{"compound": "TmP", "space_group": "Fm-3m", "method": "r2SCAN", "interband ε2 (3 eV)": 8.8, "interband ε2 (5 eV)": 9.0}
{"compound": "orthorhombic IrCa4Sr", "space_group": "Immm, No. 71", "method": "r2SCAN", "resistivity times mean free path along worst axis [×10⁻¹⁶ Ω m²]": 32.2}
{"compound": "monoclinic Ge2Br3F", "space_group": "C2/m, No. 12", "method": "HSE06", "theoretical least direct gap [eV]": 3.38, "theoretical band gap with spin-orbit coupling [eV]": 3.24}
{"compound": "triclinic Cr4OF11", "space_group": "P-1, No. 2", "method": "r2SCAN+U shifted to the HSE06 gap", "refractive index at 589 nm (at 36° from c)": 1.67, "refractive index at 589 nm (along a)": 1.68, "refractive index at 589 nm (at 42° from b)": 2.14}
{"compound": "tetragonal AgY5Si2", "space_group": "I4/mcm, No. 140", "method": "r2SCAN", "permittivity at 633 nm (ε1)": -3.1, "permittivity at 633 nm (ε2)": 11}
{"compound": "orthorhombic CeBaS3", "space_group": "Pnma, No. 62", "method": "r2SCAN+rVV10", "hole mass (along c) [m_e]": 2.6, "hole mass (along b) [m_e]": 2.8, "hole mass (along a) [m_e]": 2.8}
{"compound": "tetragonal Rh2RuFe", "space_group": "P4/mmm, No. 123", "method": "r2SCAN", "shear modulus [GPa]": 145, "Young's modulus [GPa]": 366, "Poisson ratio": 0.26, "density [g/cm³]": 11.3, "hydrostatic bulk modulus [GPa]": 256, "universal anisotropy index": 0.30}
{"compound": "rhombohedral Au2PtIrBa6", "space_group": "R3, No. 146", "method": "r2SCAN", "bulk modulus [GPa]": 26}